Crystal; Space group; Theory; Bulk modulus [GPa]
intermetallic Al4NiZn3; P4/mmm; SevenNet-l3i5 (machine-learned potential); 95